Ba-doped monoclinic HfO2 (P21/c) with Ba on 3.12% of cation sites and charge-compensating vacancies on 1.56% of O sites (lattice-matched to the polar phase's (001) plane under +3% biaxial strain, own minimum-energy orientation, cation disorder from a single Hf31BaO63 SQS) was studied in r2SCAN (remark: not checked against measurements), where its mean static relative permittivity at constant strain equals 18.6, its ε_zz(0) at fixed strain, z along the film normal, long and twofold axes perpendicular to z equals 20.0, its mean optical dielectric constant equals 4.51, its lowest principal low-frequency permittivity at constant strain, electronic plus ionic equals 16.0, its intermediate principal static dielectric constant at constant strain equals 19.7 and its greatest principal value of the static relative permittivity tensor at zero strain change equals 20.3.
the gas-phase dissociative electron attachment e⁻ + InMe2Br → InMe2 + Br⁻ was studied in ωB97M-V//ωB97X-D3(BJ) (remark: not checked against measurements), where its E_th (thermochemical, 0 K) equals 0.53 eV.